Ga2Al3PBi4 in R3m, rhombohedral, constrained to the Ga2Al3PSb4 lattice by PET-OMat-S (machine-learned potential) => lowest optical phonon frequency at Γ (imaginary shown as negative) 20.69 cm^-1
NbPtSi in P4/nmm, tetragonal by MACE-MPA-0 (machine-learned potential) => lowest optical phonon frequency at Γ (imaginary shown as negative) 67.53 cm^-1